DFT results

LaYRhCu in F-43m, cubic
functional: r2SCAN+SOC
enthalpy of formation: -0.5 eV per atom

2H-tungsten disulfide in P63/mmc, hexagonal, tin on the sulfur site (Sn(S)), 1 out of 16
functional: OFR2
theoretical largest spacing between adjacent energy levels near the Fermi level: 0.504 eV
theoretical highest occupied to lowest unoccupied eigenvalue gap: 0.000 eV
expt.: undoped WS2 (P63/mmc): band gap = 1.4 eV (bulk, indirect)

La3AuGa3Ge2 in P-62m, (10-10) surface, 18.9 Å film
functional: HSE06
workfunction: 2.5 eV

U2Rh2In in P4/mbm, tetragonal
functional: WC
net magnetic moment μ: 0.5 Bohr magnetons per atom

FeSeS in P213, cubic, neutral interstitial hydrogen atom (H(i)), 24 atoms per supercell, pure elements as reference
functional: SevenNet-0 (machine-learned potential)
defect formation enthalpy ΔHf: 2.0 eV

LaScP in I4/mmm, tetragonal, zirconium on the scandium site (Zr(Sc)), doped with 10% zirconium
functional: HSE06
DOS near EF (about ±0.4 eV): 0.829 states/eV per atom

L12 CoPt3, (111) surface plane, 6.6 Å thick layer
functional: PBEsol
net magnetic moment μ: 0.8 Bohr magnetons per atom

K2Ni4TeSe3 in Amm2
functional: SevenNet-0 (machine-learned potential)
remark: doubtful: it relaxed to a cell whose proportions differ from the given one's by over 8%
Debye temperature from elastic constants: 160.2 K

CaNiO3 in I4/mcm, (100) surface, 7.6 Å film
functional: HSE06
workfunction: 6.0 eV

Mg4Te3SO16 in P-43m, cubic
functional: PBEsol
remark: doubtful: the cell and its end members may not have kept one structure
ΔE_mix vs. F-43m MgSO4 and F-43m MgTeO4: 9.155 meV/atom

SrLaAgSTe2 in Cmcm, orthorhombic, (010) surface plane, 7.2 Å thick layer
functional: r2SCAN
surface energy σ: 0.5 J m⁻²

Sr2SnS3 in C2/c
functional: PBEsol
Hill shear modulus: 27.98 GPa
Young's modulus E in the Hill approximation: 70.76 GPa
νH: 0.265
speed of sound (longitudinal, polycrystalline): 4.593 km s⁻¹
vt (polycrystal): 2.598 km s⁻¹

KGdPdO3 in C2/m, monoclinic, (100) surface plane, 6.3 Å thick layer
functional: PBEsol
surface energy σ: 0.7 J m⁻²

ordered Ta0.75Nb0.25NO in C2, monoclinic
functional: SevenNet-l3i5 (machine-learned potential)
Hill shear modulus: 50.91 GPa
Young's modulus E in the Hill approximation: 141.1 GPa
highest Gamma-point phonon wavenumber of the calculated cell: 850.2 cm-1
ΔE_mix vs. I41md TaNO and I41md NbNO: 0.039 meV/atom
νH: 0.385
speed of sound (longitudinal, polycrystalline): 5.915 km s⁻¹

ordered Ba0.75Sr0.25MgAg in Amm2, orthorhombic
functional: r2SCAN
DOS near EF (about ±0.4 eV): 0.675 states/eV per atom
ΔE_mix vs. I4/mmm BaMgAg and I4/mmm SrMgAg: 0.413 meV/atom

ordered Cd0.75Hg0.25S0.75Se0.25 in Cm, monoclinic, (010) surface plane, 4.2 Å thick layer
functional: r2SCAN
ionization potential (IP): 6.2 eV

Pd5Au4Bi in P4/mmm, (110) surface, 9.5 Å film
functional: PBEsol
theoretical band gap: 0.0 eV

InAl2Sb3 in Imm2, orthorhombic, (010) surface plane, 6.7 Å thick layer
functional: TPSS
ionization potential (IP): 4.8 eV

TaCu2 in P6/mmm, hexagonal, (11-20) surface plane, 10.5 Å thick layer
functional: PBEsol
workfunction: 5.1 eV

NbW2Mo in F-43m, cubic, (110) surface plane, 11.2 Å thick layer
functional: r2SCAN+SOC
remark: doubtful
DOS near EF (about ±0.2 eV): 0.629 states/eV per atom

LaSO in Cmce, orthorhombic
functional: vdW-DF2
electron band mass: 0.70 m₀

CoPt5 in P-62m, hexagonal, (10-10) surface plane, 8.2 Å thick layer
functional: WC
DOS near EF (about ±0.2 eV): 1.622 states/eV per atom
electron spin polarization in an energy window around EF: -17.08 %
maximum atom-resolved spin moment: 2.082 μB

InGa4P5 in I-4, Sn substituting for Ga, 1 in 12
functional: HSE06
theoretical largest spacing between adjacent energy levels near the Fermi level: 1.979 eV
theoretical highest occupied to lowest unoccupied eigenvalue gap: 0.000 eV

AcFBrI, sheet
functional: r2SCAN
lattice parameter a: 4.416 Å
vertical distance between the top and bottom atoms: 4.258 Å